DFT results

tetragonal P42/nmc ZrO2 with Ca substituting 6.25% of the cation sites and charge-compensating vacancies on 3.12% of the O sites, clamped to the polar phase's (111) plane at -2% biaxial strain, in its own lowest orientation, one quasi-random Zr30Ca2O62 cell
functional: DFT (PBEsol)
remark: the same calculation in r2SCAN+rVV10 missed its lab check; the tetragonal cell is distorted, and is tetragonal only on average
one third of the trace of the static dielectric tensor at fixed strain: 38.6
static ε^S33 in the film frame, fourfold axis at ~55° to the film normal: 40.8
lowest principal clamped static permittivity ε^S: 27.6
middle eigenvalue of the static dielectric tensor at fixed strain: 39.8
maximum principal value of the clamped static dielectric tensor (constant strain): 48.4

monoclinic Hf0.5Zr0.5O2 of space group P21/c doped with La at a 3.12% cation-site fraction and F at a 1.56% anion-site fraction, stress-free, one quasi-random Zr16Hf15LaO63F cell
functional: r2SCAN+rVV10
beta angle of the monoclinic unit cell: 98.9 deg
cell volume normalised by the number of cation sites: 35.03 Å³